Calculated properties

formula & space group & method & result & experiment \\
\hline
PbMnPuO$_5$ & C2/c & r2SCAN+U shifted to the HSE06 gap & refractive index at 589 nm (at 57° from a) 2.60; refractive index at 589 nm (at 31° from c) 3.22; refractive index at 589 nm (along b) 3.42 & - \\
In$_4$Br$_7$ & R$\bar{3}$m & r2SCAN+rVV10 shifted to the HSE06 gap & refractive index at 589 nm (across c) 2.17; refractive index at 589 nm (along c) 2.33 & - \\
RbScGa$_2$Cl$_6$ & R3 & r2SCAN+rVV10 shifted to the HSE06 gap & refractive index at 589 nm (across c) 1.95; refractive index at 589 nm (along c) 1.91 & - \\
RbLi2Ga2(BO3)3 & No. 13 & r2SCAN shifted to the HSE06 gap & refractive index at 589 nm (at 42° from a) 1.57; refractive index at 589 nm (along b) 1.64; refractive index at 589 nm (at 44° from c) 1.64 & - \\
BiF$_3$ & Pnma & r2SCAN shifted to the HSE06 gap & refractive index at 589 nm (along a) 1.88; refractive index at 589 nm (along b) 1.87; refractive index at 589 nm (along c) 1.83 & BiF3 (cubic, Fm-3m): refractive index 1.74 (at 589 nm); BiF3 (phase not stated): refractive index 1.74 (at 589 nm) \\
synchysite CaCe(CO$_3$)$_2$F & - & r2SCAN+U shifted to the HSE06 gap & refractive index at 589 nm (along b) 1.62; refractive index at 589 nm (along a) 1.62; refractive index at 589 nm (perpendicular to the ab plane) 1.71 & - \\
Na(H$_2$SO$_4$)$_3$(HSO$_4$) & P1 & r2SCAN+rVV10 shifted to the HSE06 gap & refractive index at 589 nm (at 48° from a) 1.51; refractive index at 589 nm (at 54° from b) 1.53; refractive index at 589 nm (at 36° from b) 1.58 & - \\
C$_{12}$H$_{10}$Li$_2$O$_6$ & C2/c & r2SCAN+rVV10 shifted to the HSE06 gap & refractive index at 589 nm (along b) 1.58; refractive index at 589 nm (at 23° from c) 1.85; refractive index at 589 nm (at 22° from a) 2.20 & - \\